Computed values

r²SCAN run on La2NiRuO6 (R-3, No. 148) finished: mass density = 7.29 g/cm3, E_hull (compound itself excluded from the hull) = 9 meV per atom, cohesive energy = 6.09 eV atom⁻¹
r²SCAN run on FePtO4 (P2_1/m, No. 11) finished: ΔHf = -0.95 eV atom⁻¹
r²SCAN run on Ba2Rh3In (P6_3/mmc, No. 194) finished: V/N = 22.1 Å³ per atom
r²SCAN run on Gd3Mg (I4/mmm, No. 139) finished: calculated Eg = 0.00 eV
r²SCAN run on MnFeCo2P4 (Pmc2_1, No. 26) finished: mass density = 6.41 g/cm3, E_hull (compound itself excluded from the hull) = 41 meV per atom, cohesive energy = 4.37 eV atom⁻¹, electronic density of states at the Fermi level N(EF) = 0.31 per eV per atom
r2SCANh run on MgZn2N2 (P-3m1) finished: V/N = 10.8 Å³ per atom
r²SCAN run on Tb6OsIr (P21/m) (remark: 4f levels left out) finished: calculated Eg = 0.00 eV
HSEsol run on AuAlSe2 (P4_2/m, No. 84) finished: V/N = 28.5 Å³ per atom
HSE06 run on Fr2NaAcCl6 (P-3m1, No. 164) finished: calculated Eg = 5.96 eV
r2SCAN+rVV10 run on P8Cl (C2/m, No. 12) finished: E_hull (compound itself excluded from the hull) = 18 meV per atom
r²SCAN run on K2Si5S11 (P1, No. 1) finished: calculated direct band gap = 3.00 eV
PBE run on HoTl (P4/mmm, No. 123) finished: mass density = 11.38 g/cm3, E_hull (compound itself excluded from the hull) = -17 meV per atom, electronic density of states at the Fermi level N(EF) = 0.81 per eV per atom
r2SCAN+U run on Cr2SbO6 (P2_1, No. 4) finished: maximum local moment m_max = 2.17 Bohr magnetons, μ_0M_s = 0.63 T, abs((N_↑ − N_↓)/(N_↑ + N_↓)) at EF = 100 %, FM stabilisation energy against the most favourable competing order = 4 meV per magnetic atom
HSE06 run on LiB3O5 (Amm2, No. 38) finished: ΔHf = -2.35 eV atom⁻¹ [observed: LiB3O5 (orthorhombic, Pna21): formation enthalpy -2335.9 kJ/mol (298 K)]
r2SCAN+rVV10 run on Ta2RhIrSn2 (Pmmn) finished: net magnetization = 0.00 Bohr magnetons per atom
r2SCAN+U run on MnF4 (I-42m), element: Li finished: average Li intercalation voltage = 5.77 V, Li intercalation capacity = 100 mAh/g
r²SCAN run on As8P8Te4 (P-1) finished: V/N = 29.8 Å³ per atom
r2SCAN+U run on brownmillerite Ca2Fe2O5 finished: ΔHf = -2.45 eV atom⁻¹ [observed: formation enthalpy -2130.1 kJ/mol (298 K)]
r2SCAN+U run on Be3MnO5 (P31m, No. 157) finished: V/N = 7.8 Å³ per atom
r²SCAN run on LiInSn2 (P4_32_12, No. 96) finished: calculated Eg = 0.00 eV
r²SCAN run on InBr (Cmcm, No. 63) finished: mass density = 4.97 g/cm3, E_hull (compound itself excluded from the hull) = -25 meV per atom, cohesive energy = 2.63 eV atom⁻¹ [observed: density 4.96 g/cm³ (orthorhombic)]
the learned potential PET-MAD, at its own relaxed structure and not DFT's run on MgZrRu2 (Fm-3m, No. 225) finished: volume V after geometry optimisation with a machine-learned force field = 16.08 Å³ per atom, formation energy from a machine learning potential at its own optimized geometries = -0.370 eV atom⁻¹, formation energy with respect to competing phases, with relaxations and energies from the same ML interatomic potential = 77 meV per atom
r²SCAN run on Lu2MgHfO6 (R3, No. 146) finished: net magnetization = 0.00 Bohr magnetons per atom
r2SCAN+U run on NaNbV2O6 (C2/m, No. 12) finished: ΔHf = -2.62 eV atom⁻¹
HSE06 run on HfCoGe (Pnma) finished: calculated Eg = 0.00 eV
r²SCAN run on ReCoOs (Ama2, No. 40), no spin finished: ΔHf = 0.03 eV atom⁻¹
r²SCAN run on TiTcSi2 (Pmc2_1, No. 26) finished: mass density = 6.08 g/cm3, E_hull (compound itself excluded from the hull) = 185 meV per atom, cohesive energy = 5.62 eV atom⁻¹, electronic density of states at the Fermi level N(EF) = 0.54 per eV per atom
HSEsol run on ZrICl (Pnma, No. 62) finished: calculated direct band gap = 1.04 eV, calculated E_gap with SO coupling = 1.02 eV, mass density = 5.05 g/cm3, E_hull (compound itself excluded from the hull) = 42 meV per atom
r2SCAN+rVV10 run on GdCuGa3 (I4mm, No. 107) finished: calculated Eg = 0.00 eV
LAK run on RbLi2BP2 (I4/mmm, No. 139) finished: net magnetization = 0.00 Bohr magnetons per atom
HSE06 run on anticotunnite Li2S finished: calculated direct band gap = 5.17 eV, mass density = 1.79 g/cm3, E_hull (compound itself excluded from the hull) = 59 meV per atom [observed: Li2S (Fm-3m): density 1.66 g/cm³]
r²SCAN run on PaNiIn (F-43m) finished: net magnetization = 0.00 Bohr magnetons per atom